We ran r²SCAN ΔSCF on r²SCAN+rVV10 geometries on a surface Ta atom (bonded to 5 N, and to S of the adsorbate; 0.5 Å below the adsorbate-free surface's top heavy atom) beside reacted SOCl2 (split into OS (on Ta) and 2 × Cl (on Ta)) on clean c-TaN(100) with a distorted structure (surface coverage 0.65 nm⁻²) (remark: its lab check passed, but had no case like this; the thin slab distorts; the surface is metastable, as it has a lower form; the slab is probably too thin, so it may be 0.4 eV off; other products may be lower) and found that its core-level Ta 4f7/2 binding-energy shift (relative to the substrate's own line) is -0.31 eV, its initial-state part of the Ta 4f7/2 shift (relative to the substrate's own line) is -0.42 eV and its final-state (screening) part of the Ta 4f7/2 shift (relative to the substrate's own line) is 0.11 eV.